First-principles data

* ditantalum nitride [P-31m, trigonal], zinc incorporated on the tantalum sublattice, rich limits from the elemental reference phases or the onset of spontaneous vacancy formation, neglecting secondary compound phases: r2SCAN (remark: not checked against measurements) Zn impurity formation energy in the Ta-rich limit, referenced to bulk Zn 2.30 eV, Zn impurity formation energy in the N-rich limit, referenced to bulk Zn 0.76 eV
* ScAl [Pm-3m, cubic], titanium incorporated on the scandium sublattice, rich limits from the elemental reference phases or the onset of spontaneous vacancy formation, neglecting secondary compound phases: PBEsol on r2SCAN geometries (remark: not checked against measurements) Ti impurity formation energy in the Sc-rich limit, referenced to bulk Ti 0.58 eV, Ti impurity formation energy in the Al-rich limit, referenced to bulk Ti -0.36 eV